Simulation summary

[HSE06 on r2SCAN geometries] non-crystalline In-Zn oxide of metal composition In:Zn = 2:1, O atom (bonded to 3 In; 2.82 Å from the defect) at an O vacancy holding two H (charge +2; as one H on metal and a hydroxyl; the missing O was bonded to 2 In and 2 Zn; nearest metals Zn at 2.2 Å, In at 2.2 Å, Zn at 2.3 Å, In at 2.6 Å and In at 2.9 Å) (remark: such values missed their lab check; a learned potential made the glass; includes a lasting rearrangement of the glass): quadrupole coupling C_Q of ¹⁷O = 5.82 MHz
[r2SCAN+rVV10//rev-vdW-DF2] Si2Cl6 adsorbed on Mo/Si-terminated tetragonal MoSi2(110) (remark: the same calculation in rev-vdW-DF2 missed its lab check on binding energies): harmonic free energy of adsorption at 10 Pa (200 °C) = -0.60 eV, harmonic free energy of adsorption at 10 Pa (300 °C) = -0.33 eV, harmonic free energy of adsorption at 10 Pa (400 °C) = -0.06 eV
[r2SCAN ΔSCF on r2SCAN+rVV10 geometries] amorphous Al2O3 with 7.2 OH per nm², O atom (bonded to C and Hf; O-C 1.40 Å, O-Hf 1.93 Å) of intact adsorbed Hf(OiPr)4, coverage 0.45 per nm² (remark: not checked against measurements; one small patch, and a learned potential made the glass; the surface is metastable, as it has a lower form): core-level O 1s binding-energy shift (relative to O bonded to C and Hf in gaseous Hf(OiPr)4) = -0.50 eV, initial-state part of the O 1s shift (relative to O bonded to C and Hf in gaseous Hf(OiPr)4) = 0.17 eV, final-state (screening) part of the O 1s shift (relative to O bonded to C and Hf in gaseous Hf(OiPr)4) = -0.67 eV
[r2SCAN on HSE06 geometries] cubic Y2O3 in Ia-3, vacancy of Y next to interstitial H, charge -1, spin 1/2, on the Y site with 6 O at a mean 2.28 Å, about C1 symmetry, nucleus: H with 1 O at 0.97 Å, part of the defect, 3.84 Å from the atom with the most spin (remark: this charge is never the stable one): isotropic ¹H hyperfine coupling a = 0.00 MHz, axial ¹H hyperfine coupling b (A∥ = a + 2b) = 1.21 MHz, net spin on the atom (in its Voronoi cell) = -0.001 electrons
[DFT-r2SCAN] Al2Sc in Fd-3m, unsupported nanowire of diameter 0.8 nm with its axis along [110], made, 15 atoms per repeat, as Al10Sc5 (remark: magnetic here, unlike the bulk, perhaps spuriously): mean change in bond length on relaxing from the ideal cut = -2.1 %, largest distance between nuclei across the wire = 6.8 Å
[LAK on r2SCAN geometries] GaP (F-43m) with a substitutional carbon concentration of 1.5×10²¹ cm⁻³ (6.25% of the gallium sublattice), periodic array of neutral dopants, at the undoped r2SCAN lattice, no spin-orbit coupling (remark: not checked against measurements): theoretical band gap of the undoped host = 2.241 eV
[DFT-r2SCAN] Rh atom dissolved interstitially in amorphous W39Si23N38, relaxed from the largest voids, mean over sites (remark: this method missed its lab check; a learned potential made the glass; an estimate, as the glass settled further at some sites; the glass settled further at some sites; single hops understate the barrier to diffusion): solution energy at the easiest hop's saddle (against bulk Rh) = 1.39 eV
[TASK on r2SCAN geometries] In2O3 (Ia-3) with I on 4.17% of the O sites (1.9×10²¹ cm⁻³), periodic array of neutral dopants, at the undoped r2SCAN lattice, no spin-orbit coupling (remark: not checked against measurements): Fermi level above the conduction band edge (undoped host with as many electrons in rigid bands) = 1.593 eV, density of states at the Fermi level (undoped host with as many electrons in rigid bands) = 2.4e+21 per eV per cm³
[DFT-HSE06] zirconium(IV) silicate in I4_1/amd, Al substituting for Si next to Al substituting for Si (Al(Si)–Al(Si)), charge -1, spin 1/2, about Cs symmetry, nucleus: O with 1 Al at 1.73 Å and 2 Zr at 2.05 to 2.20 Å, 2.78 Å from the atom with the most spin, mean of 2 alike (remark: this charge is never the stable one): principal ¹⁷O hyperfine value (smallest in size) = 1.64 MHz, principal ¹⁷O hyperfine value (middle in size) = 1.91 MHz, principal ¹⁷O hyperfine value (largest in size) = -16.5 MHz, core-polarization part of the isotropic ¹⁷O hyperfine coupling = 4.96 MHz
[DFT-HSE06] interstitial O near the interface of amorphous Al2O3 on amorphous InGaZnO4, 4.4 Å into the amorphous InGaZnO4 from interface 1, bonded to 2 O at charge +2, bonded to 2 Ga + 1 Zn at charge -2 (remark: one site in one model; a metastable level; includes a wider rearrangement of the stack; the defect moves or rebonds away from this site; not converged with the cell's size; this method missed its lab check; includes rebonding): vertical level above valence band of amorphous InGaZnO4 (charge -1 to -2) = 2.99 eV, relaxation energy after the vertical transition (charge -1 to -2) = 1.47 eV, vertical level above valence band of amorphous InGaZnO4 (charge -2 to -1) = 0.37 eV, relaxation energy after the vertical transition (charge -2 to -1) = 1.14 eV, mass-weighted displacement ΔQ between the charge states (-1/-2) = 3.6 amu^½ Å
[DFT-r2SCAN] an O vacancy with added H and OH near the interface of HfO2/SiO2 on Si(001), 0.1 Å into the amorphous SiO2 from interface 1, the upper (001) face of Si against SiO2 (remark: one site in one model; this method missed its lab check): O-H bond length (charge state 0) = 0.964 Å, harmonic O-H stretch wavenumber (charge state 0) = 3773 cm-1, anharmonic O-H stretch wavenumber (charge state 0) = 3603 cm-1, harmonic O-D stretch wavenumber (charge state 0) = 2747 cm-1, anharmonic O-D stretch wavenumber (charge state 0) = 2656 cm-1
[ωB97X-D3(BJ)] reactant complex of the gas-phase abstraction Ru(cymene)(chd) + OH → Ru(cyclo[C(CH(CH2)(CH3))CHCHC(CH3)CHCH])(chd) + H2O, doublet; chd: 1,3-cyclohexadiene, cymene: p-cymene: C-H distance (bond that the reaction breaks) = 1.10 Å, C-H Mayer bond order (bond that the reaction breaks) = 0.95, O-H distance (bond that the reaction forms) = 2.68 Å, O-H Mayer bond order (bond that the reaction forms) = 0.00
[DFT-r2SCAN] non-crystalline In-Zn oxide of metal composition In:Zn = 5:1, O atom (neighbours In at 2.11 Å (which has 5 O), In at 2.16 Å (6 O), In at 2.31 Å (6 O), In at 2.36 Å (6 O)), defect-free, quenched sample 3 (remark: not checked against measurements; a learned potential made the glass): initial-state O 1s binding-energy shift (relative to its element's mean in the defect-free film) = 0.00 eV
[PBEsol ΔSCF on r2SCAN+rVV10 geometries] (2×2)-O_hcp/Ru(0001) at θ_O = 0.25, O atom (in C12H9Co2O6; bonded to C, and to Ru of the surface; O-C 1.24 Å, O-surface Ru 2.19 Å; one of 2 alike) of reacted dicobalt hexacarbonyl tert-butylacetylene (split into C12H9Co2O6 (on O and Ru) and H (on Ru)), coverage 0.57 per nm² (remark: its lab check passed, but had no case like this; other products may be lower): core-level O 1s binding energy (from the Fermi level, calibrated to one measured line) = 531.02 eV
[r2SCAN+rVV10] (-111) facet of monoclinic ZrO2 hydroxylated to 4.5 bridging OH sites per nm², band of the O-H stretch of OH bonded to Hf and two Zr (one mode per cell) at the reacting site after the step O-HfCl3* + H2O → O-HfCl2(OH)* + HCl (earlier: HfCl4 binds at O-H and loses Cl as HCl), 1.3 nm² cell (remark: the product may have lower forms): mean length of the stretching bonds = 0.967 Å, Cartesian force constant between the bond's two atoms (along the bond) = 47.3 eV/Å²
[r2SCAN+rVV10] free-standing (100) slab of antipolar orthorhombic (Pbca) Hf0.5Zr0.5O2 with 6 cation layers, indexed on a 10.0 × 5.2 × 5.1 Å cell, Hf and Zr in alternate planes, with 1 HCl taken up on each face per 27 Å² cell (remark: not checked against measurements): mean cation Bader charge in cation layer 1 (counted from the surface, mean of both faces) = 2.62 e, mean cation Bader charge in cation layer 2 (counted from the surface, mean of both faces) = 2.67 e, mean cation Bader charge in cation layer 3 (counted from the surface, mean of both faces) = 2.67 e
[r2SCAN on r2SCAN+rVV10 geometries] free-standing (001) slab of antipolar orthorhombic (Pbca) Hf0.5Zr0.5O2 with 6 cation layers, indexed on a 10.0 × 5.2 × 5.1 Å cell, Hf and Zr in alternate planes, bare, doped with 1 La for Hf and 1 interstitial H per 53 Å² cell, dopants in the middle layers (remark: not checked against measurements; includes a rearrangement of a face): solution energy (taking up hexagonal La2O3 and H2O and giving off monoclinic HfO2) = 0.441 eV per La, magnitude of the change on doping in the vacuum-level step = 0.18 eV
[transition-state theory on RPBE//r2SCAN+rVV10] β-Si3N4(0001) surface with 6.0 NH2 and 6.0 NH groups per nm², etch step (*N)2(*NH)SiF + HF(g) + NH3(g) → (*N)2SiF2···*NH2 + NH3(g) (HF adding across the Si-N back bond (to *NH), with NH3 as the proton's relay), 1.50 nm² cell (remark: r2SCAN+rVV10 missed its lab check on barriers; this method's largest rise lies between other states): log10 of the rate constant of crossing the barrier in s⁻¹ (from the adsorbed state, 25 °C) = -16.2, log10 of the rate constant of crossing the barrier in s⁻¹ (from the adsorbed state, 250 °C) = -4.2, log10 of the rate constant of crossing the barrier in s⁻¹ (from the adsorbed state, 600 °C) = 2.1
[r2SCAN+rVV10//rev-vdW-DF2] reaction Ir(C2H4)2(Cp)* → Ir(C2H4)2* + (Cp)* on Ir(211) (remark: this method puts whole depositions too far uphill; an adsorbate's ring lies on the surface, and has nearly left its metal): reaction energy (each species adsorbed separately) = -0.85 eV
[a collision-limit estimate on PBE0-D3(BJ) with Lindemann falloff] gas-phase reaction NbCp(CO)4 → Nb(CO)4 + Cp (remark: not checked against measurements): log10 of an upper bound on the rate constant in s⁻¹ (300 °C, in 100 Pa of N2) = -20.7
[DFT-PBEsol] polar orthorhombic (Pca21) HfO2 with Ho on 6.25% of the cation sites and compensating vacancies on 1.56% of the O sites, stress-free, one quasi-random Hf30Ho2O63 cell, uniform polarization reversal through the tetragonal structure (remark: the same calculation in r2SCAN+rVV10 missed its lab check; the tetragonal structure is distorted; real films switch at far lower fields): intrinsic coercive field from the path's steepest slope (forward) = 15.7 MV/cm, intrinsic coercive field from the path's steepest slope (backward) = 12.2 MV/cm
[rev-vdW-DF2] the reaction Ti(N(CH3)2)2Cl2* → Ti(N(CH3)2)Cl2* + N(CH3)2* on Al-terminated Al3Ti(110) precovered with 8.6 Cl per nm², 1.4 nm² cell (remark: this method missed its lab check on clean surfaces' barriers; the surface itself rearranges; the program warned about an electronic state; may include a further rebuilding of the surface; the layer is metastable; only an estimate, as no saddle converged): activation barrier from the adsorbed reactant = 3.49 eV, energy of the transition state relative to the gas-phase reactant = 2.86 eV
[harmonic transition-state theory on r2SCAN+rVV10//rev-vdW-DF2] Si3H8(ads) → SiH3SiH2SiH2(ads) + H(ads) on NbSi2(10-12) (Si termination, Br precoverage 6.5 nm⁻²), 1.53 nm² cell (remark: the same calculation in rev-vdW-DF2 missed its lab check on clean surfaces' barriers; the surface itself rearranges; an adsorbed state may be short-lived; the layer rearranges into a higher form than its reference, and a lower one may exist; the barrier may be far too high, as the top wasn't joined to the reactant; getting through the layer probably has a higher barrier; no saddle, as the path falls straight to the products): log10 of the forward rate constant in s⁻¹ (200 °C) = 6.6, log10 of the forward rate constant in s⁻¹ (300 °C) = 7.4, log10 of the forward rate constant in s⁻¹ (400 °C) = 7.9, log10 of the backward rate constant in s⁻¹ (300 °C, per site at unit coverages) = 7.0
[RPBE//r2SCAN+rVV10] diamond(100)-(2×1), with one H on each dimer atom, after replacing 7.9 H per nm² by F, removal of one surface atom as CF4(g), 1.01 nm² cell (remark: not checked against measurements; an upper bound): removal energy (at the easiest site found, with any ligands taken from the surface) = 7.16 eV
[PBEsol on rescaled r2SCAN geometries] titanium(IV) carbide in Fm-3m, P bound to the Ti vacancy, P next to 4 C, host C displaced off the lattice sites (remark: not checked against measurements; the lowest interstitial has a host atom off its site, which may take a high barrier to reach; in the undisturbed crystal it would dissolve less, bind to vacancies more strongly and perhaps move faster; the lone vacancy reconstructs, with host C displaced off the lattice sites): binding energy of interstitial P to the vacancy (positive if they attract, without zero-point energy) = 4.94 eV, binding energy of interstitial P to the vacancy (positive if they attract, with zero-point energy from r2SCAN) = 4.93 eV
[DFT-r2SCAN] amorphous indium gallium oxide (In:Ga = 1:5 in atomic ratio) with interstitial oxygen, at a site where it rests at charge 0 as a peroxide ion, with O bonded to Ga at 2.00 Å, Ga at 2.02 Å, and O bonded to Ga at 1.86 Å, In at 2.52 Å (remark: a learned potential made the glass; not checked against measurements, and a related check on crystals missed; a single hole may be bound too weakly; one site in one model; includes a lasting rearrangement of the glass): effective correlation energy U = -0.59 eV
[LAK on r2SCAN geometries] amorphous In-Ga oxide (In:Ga = 1:2), Ga atom (neighbours O at 1.87, 1.90, 1.93, 2.01 and 2.01 Å; nearest metal Ga at 2.80 Å; 2.31 Å from the defect) at interstitial H (charge +1; as a hydroxyl; nearest metals Ga at 2.3 Å, In at 2.7 Å, Ga at 3.1 Å, In at 3.3 Å and Ga at 3.3 Å) (remark: such values missed their lab check; a learned potential made the glass): quadrupole coupling C_Q of ⁷¹Ga = -20.6 MHz, field-gradient asymmetry η = 0.61
[rev-vdW-DF2] reaction Me-amd* → CH3NC(CH3)NCH2* + H* on Al-terminated Ni2Al3(10-11), Me-amd: N,N'-dimethylacetamidinate (remark: this method missed its lab check): activation barrier from the adsorbed reactant = 1.17 eV
[TASK] O vacancy with added 2 H near the interface of SiO2 on relaxed Si0.5Ge0.5(001), 0.0 Å into the amorphous SiO2 from interface 1 (remark: one site in one model; shallow levels aren't counted): stable charge across the gap of Si0.5Ge0.5 = 0.00 e
[DD-r2SCAN] monoclinic hafnium(IV) oxide, Ca substituting for Hf next to an interstitial F atom (Ca(Hf)–F(i)), net spin 1 μB at charge -2 and 0 μB at charge -3, in a metastable form at charge -3 (remark: one charge is never the lowest (negative U); the host also self-traps holes; such values missed their lab check): vertical emission energy if radiative (hole capture at charge -3) = 1.23 eV, vertical photoionization energy (hole release from charge -2) = 4.66 eV
[HSE06 on r2SCAN geometries] non-crystalline Ga-Zn oxide of metal composition Ga:Zn = 2:1, O atom (bonded to 2 Ga and 1 Zn at 1.82 to 2.03 Å), defect-free, quenched sample 7 (remark: such values missed their lab check; a learned potential made the glass): quadrupole coupling C_Q of ¹⁷O = 5.60 MHz
[harmonic transition-state theory on r2SCAN+rVV10//rev-vdW-DF2] reaction AlH3(N(CH3)3)* → AlH3* + N(CH3)3* on Al/Ir-terminated IrAl(110) precovered with 3.9 Al per nm², 1.02 nm² cell (remark: the same calculation in rev-vdW-DF2 missed its lab check on clean surfaces' barriers; the barrier may be far too high, as the path may not begin at the reactant's lowest pose; only an estimate, as no saddle converged; may be too fast, as any rise to the separated fragments isn't counted): log10 of the reaction probability per collision from the gas (300 °C) = 0.0